Computed values

MoCr₂ (No. 227); optPBE-vdW; electronic density of states near the Fermi level (within about 0.4 eV): 1.387 states/eV per atom
MgPtGa (No. 194); HSE06; electronic density of states near the Fermi level (within about 0.4 eV): 0.252 states/eV per atom
ordered Ta₂Mo₀.₅W₀.₅Fe (No. 123), 1 + 1 superlattice; TM; electronic density of states near the Fermi level (within about 0.4 eV): 0.690 states/eV per atom; spin polarisation in the vicinity of the Fermi level: 22.17 %; largest atomic spin magnetic moment: 1.031 Bohr magnetons
NiPtAl₄ (No. 123), 1 + 1 superlattice; SCAN; electronic density of states near the Fermi level (within about 0.4 eV): 0.399 states/eV per atom
Nb₅Mn (No. 65); MS2; electronic density of states near the Fermi level (within about 0.4 eV): 0.986 states/eV per atom
AlB2-type titanium diboride; PBEsol; electronic density of states near the Fermi level (within about 0.4 eV): 0.139 states/eV per atom
TiNiPt2Al2 (Amm2); r²SCAN+rVV10; electronic density of states near the Fermi level (within about 0.4 eV): 0.644 states/eV per atom
LiYbAg₂SbP (No. 156), 1 + 1 superlattice; PBEsol (remark: doubtful: the average over energy may be far from the value at the Fermi level itself, and can even change the other way); electronic density of states near the Fermi level (within about 0.4 eV): 1.985 states/eV per atom
Ti₂MoCo (No. 123); LDA; electronic density of states near the Fermi level (within about 0.4 eV): 0.943 states/eV per atom; largest atomic spin magnetic moment: 0.000 Bohr magnetons
Mg₂CrMoN₄ (No. 164), 2 + 2 superlattice; r2SCAN; electronic density of states near the Fermi level (within about 0.4 eV): 0.086 states/eV per atom
MgNd2CoCd (P4/mmm); MVS (remark: doubtful); electronic density of states near the Fermi level (within about 0.4 eV): 1.729 states/eV per atom; spin polarisation in the vicinity of the Fermi level: 65.20 %; largest atomic spin magnetic moment: 3.356 Bohr magnetons
Sr₂Pt₆BC (No. 99), 2 + 2 superlattice; vdW-DF3-opt1; electronic density of states near the Fermi level (within about 0.4 eV): 0.280 states/eV per atom